Computed values

| Formula | Case | Method | Remark | Peak cross-section of the O K-edge absorption (1st of 2 peaks) [Mb] | Peak cross-section of the O K-edge absorption (2nd of 2 peaks) [Mb] |
|---|---|---|---|---|---|
| amorphous In-Ga-Zn oxide (In:Ga:Zn = 1:3:2) | mean spectrum of 8 random O atoms, defect-free, quenched sample 7, 1 eV broadening, energy scale calibrated to ZnO's measured peak | r²SCAN with a full core hole | not checked against measurements; a learned potential made the glass | 1.03 | 0.91 |